Simulation summary

Q: What does r2SCAN give for Zr2Co3Ga [P63/mmc]?
A: The G-modulus is 73 GPa and the Young's modulus E is 186 GPa.

Q: What does the study of doping limits (r2SCAN, against HSE06's band edges) give for α-B₆O?
A: The CBM energy minus n-type Fermi-level pinning energy is -1.13 eV and the p-type pinning level E_pin − E_VBM is -1.18 eV.

Q: What does r2SCAN give for tetragonal MnFe₂Co₃ [P4/mmm, #123]?
A: The rms group velocity of electrons at the Fermi energy is 8.26 10⁵ m/s, the a-axis plasma energy ħω_p is 4.57 eV, the intraband plasma frequency for b-axis polarisation is 4.57 eV and the plasma frequency along the c axis is 5.04 eV.

Task: estimate the r2SCAN result for PtPb4 [Ccce].
Answer: incompressibility 49 GPa

Task: estimate the r2SCAN result for F at an interstitial site in orthorhombic HfTi₃N₂ [Amm2, #38].
Answer: binding energy of an extra fluorine atom to the host lattice 3.02 eV, change in cell volume induced by one extra fluorine atom 3.6 Å³ and M_tot(host cell + one F atom) − M_tot(host cell) 0.00 Bohr magnetons

Task: estimate the LDA result for orthorhombic Ta₂NiRh₅ [Pbam, #55] (compare: elements).
Answer: DFT-LDA atomic volume 13.58 Å³/atom and LDA-calculated formation enthalpy ΔHf at 0 K -0.589 eV atom⁻¹

Task: estimate the r2SCAN+rVV10 result for Al4Bi3As [I-42m].
Answer: incompressibility 53 GPa

Task: estimate the r2SCAN+U result for Sr16MnCr7Sb8O48 [I4/m].
Answer: E_f -2.6 eV atom⁻¹